Simulation summary

| Formula | Symmetry | Case | Functional | Result |
|---|---|---|---|---|
| ZrNbN2 | P3m1 | - | rSCAN | total density of states (TDOS) at EF 0.754 states/eV per atom; mean carrier speed at the Fermi energy 2.769 10⁵ m/s |
| gallium monoselenide | - | freestanding sheet, -0.8% equibiaxial in-plane strain | PBE0@PBE | ionisation energy 6.74 eV |
| RbK5Cl6 | C2/m | (100) in-plane biaxial strain of +2.25%, no out-of-plane cell relaxation | PET-MAD-S 1.6 (machine-learned potential) | strain energy 3.851 meV atom⁻¹; ⟨σ∥⟩ (tension positive) 0.827 GPa |
| Sc2Ni2SnTe | R3m | at 9 GPa | GW (G0W0 from PBE) | calculated energy band gap 0.54 eV |